DFT results

formula; method; remark; result; measured
rhombohedral Bi₂Se₃(0001) covered by cubic SrCl₂(111); r2SCAN+rVV10 with HSE06 band edges; -; "valence offset (film less substrate) -2.37 eV; conduction offset (film less substrate) 4.06 eV"; -
rhombohedral SrCN₂(01-12) covered by cubic SrF₂(110), fit 2; r2SCAN+rVV10 with HSE06 band edges; -; "valence offset (film less substrate) -4.45 eV; conduction offset (film less substrate) 0.208 eV"; -
rhombohedral CdCN₂(01-12) covered by cubic LiH(100); r2SCAN+rVV10 with HSE06 band edges; -; "valence offset (film less substrate) -0.305 eV; conduction offset (film less substrate) 0.0611 eV"; -
rhombohedral InSe(0001) covered by cubic GaAs(111)B; r2SCAN+rVV10 with HSE06 band edges; -; "valence offset (film less substrate) 1.35 eV; conduction offset (film less substrate) 1.54 eV"; -
orthorhombic CaSnO₃(010) covered by cubic InP(110); r2SCAN+rVV10 with HSE06 band edges; -; "valence offset (film less substrate) 2.36 eV; conduction offset (film less substrate) -0.470 eV"; -
hexagonal ZnO(10-10) covered by tetragonal SnO₂(110); r2SCAN+rVV10 with HSE06 band edges; -; "valence offset (film less substrate) -1.29 eV; conduction offset (film less substrate) -0.960 eV"; the interface of ZnO with SnO2: valence band offset 0 eV (in size)
orthorhombic PbZrO₃(100) covered by orthorhombic YScO₃(001); r2SCAN+rVV10 with HSE06 band edges; -; "valence offset (film less substrate) -1.41 eV; conduction offset (film less substrate) 1.36 eV"; -
hexagonal AlN(10-10) covered by tetragonal ZnF₂(110); r2SCAN+rVV10 with HSE06 band edges; -; "valence offset (film less substrate) -2.26 eV; conduction offset (film less substrate) -1.75 eV"; -
P21/m TiS3(001) on Fd-3m Si(111); r2SCAN+rVV10 with HSE06 band edges; -; valence offset (film less substrate) 0.292 eV; -
trigonal La₂O₃(0001) covered by hexagonal SrIn₂P₂(0001); r2SCAN+rVV10 with HSE06 band edges; -; "valence offset (film less substrate) 2.47 eV; conduction offset (film less substrate) -1.81 eV"; -
orthorhombic SnWO₄(010) covered by cubic LiBr(110); r2SCAN+rVV10 with HSE06 band edges; -; "valence offset (film less substrate) -1.37 eV; conduction offset (film less substrate) 2.99 eV"; -
orthorhombic Na₃AgO₂(001) covered by cubic KF(100); r2SCAN+rVV10 with HSE06 band edges; -; "valence offset (film less substrate) -5.08 eV; conduction offset (film less substrate) 1.02 eV"; -
cubic InAs(110) covered by cubic NaBr(100); r2SCAN+rVV10 with HSE06 band edges; -; "valence offset (film less substrate) -2.45 eV; conduction offset (film less substrate) 2.60 eV"; -
orthorhombic Ca₂Sn(100) covered by hexagonal AlN(10-10); r2SCAN+rVV10 with HSE06 band edges; -; "valence offset (film less substrate) -3.75 eV; conduction offset (film less substrate) 1.52 eV"; -
tetragonal SnO₂(101) covered by rhombohedral RbErO₂(0001); r2SCAN+rVV10 with HSE06 band edges; 4f levels left out; "valence offset (film less substrate) 2.32 eV; conduction offset (film less substrate) 4.56 eV"; -
P-31m PbSb2O6(10-11) on Cmcm Al2TiO5(010); r2SCAN+rVV10 with HSE06 band edges; -; "valence offset (film less substrate) 1.42 eV; conduction offset (film less substrate) -0.0870 eV"; -
tetragonal KrF₂(211) covered by trigonal BeF₂(10-11); r2SCAN+rVV10 with HSE06 band edges; -; "valence offset (film less substrate) -1.28 eV; conduction offset (film less substrate) 5.14 eV"; -
monoclinic In₆S₇(100) covered by cubic GaAs(110); r2SCAN+rVV10 with HSE06 band edges; -; "valence offset (film less substrate) -0.260 eV; conduction offset (film less substrate) 0.341 eV"; -
tetragonal AgAlSe₂(101) covered by cubic NaBr(110); r2SCAN+rVV10 with HSE06 band edges; -; "valence offset (film less substrate) -2.20 eV; conduction offset (film less substrate) 0.822 eV"; -
monoclinic ScNbO₄(010) covered by tetragonal AgInS₂(101); r2SCAN+rVV10 with HSE06 band edges; -; "valence offset (film less substrate) 2.38 eV; conduction offset (film less substrate) -1.31 eV"; -
P63/mmc LiO(0001) on R-3 CaSnO3(0001); r2SCAN+rVV10 with HSE06 band edges; -; "valence offset (film less substrate) 1.14 eV; conduction offset (film less substrate) 0.699 eV"; -
orthorhombic Sr₂Sn(001) covered by cubic Si(100); r2SCAN+rVV10 with HSE06 band edges; -; "valence offset (film less substrate) -0.398 eV; conduction offset (film less substrate) 0.190 eV"; -
Fm-3m SrCl2(110) on Fm-3m HfO2(110); r2SCAN+rVV10 with HSE06 band edges; -; "valence offset (film less substrate) -1.07 eV; conduction offset (film less substrate) 0.140 eV"; -
tetragonal InGaP₂(112) [zincblende (110)] covered by rhombohedral TlBiTe₂(10-14); r2SCAN+rVV10 with HSE06 band edges; -; "valence offset (film less substrate) 0.212 eV; conduction offset (film less substrate) -1.37 eV"; -